Be2SnSiP4(102) slab (space group I-4) / DFT-r2SCAN / surface energy σ: 1.11 J m-2
AgSi2SbAs2(310) slab (space group Cmc21) / r2SCAN+rVV10 / surface energy σ: 0.62 J m-2
Co3NiSi4(3-1-21) slab (space group R3), spin-unpolarized / DFT-r2SCAN / surface energy σ: 1.86 J m-2
Ti3Be4C5(0001) slab (space group R-3m) / DFT-r2SCAN / surface energy σ: 1.87 J m-2
In2Al3BiSb4(10-11) slab (space group R3m) / r2SCAN+rVV10 / surface energy σ: 0.75 J m-2
Mn2Ru6N(0001) slab (space group P-3m1) / DFT-r2SCAN / surface energy σ: 2.29 J m-2
KGaGeAs2(11-20) slab (space group R3m) / r2SCAN+rVV10 / surface energy σ: 0.81 J m-2
TlScTe2(10-17) slab (space group R-3m) / r2SCAN+rVV10 / surface energy σ: 0.41 J m-2
SmHgW2O8 (space group P-1), (011) surface / r2SCAN+rVV10 / surface energy σ: 0.77 J m-2
Sr3LaO4(100) slab (space group I4/mmm) / DFT-r2SCAN / surface energy σ: 0.52 J m-2
cubic perovskite SrTaO3 (space group Pm-3m), (110) surface / DFT-r2SCAN / surface energy σ: 1.09 J m-2
Cu8GeTeS5(010) slab (space group Pmn21) / DFT-r2SCAN / surface energy σ: 0.17 J m-2